Computed values

Calculations on cubic ruthenium silicide (RuSi) (Pm-3m, no. 221) (biaxial tension, ε_xx = ε_yy, σ_zz = 0, z ⊥ (100)) with GGA-PBEsol (remark: not checked against measurements; in r2SCAN an instability sets in before the peak) yield an ideal biaxial strength (first peak of the true stress) of 41.6 GPa and an engineering biaxial strain at the peak stress of 14 %.